Computed values

We ran DFT-PBEsol on MoN2Ti (space group Pnma) and found that its magnetic moment is 0.00 μB/atom.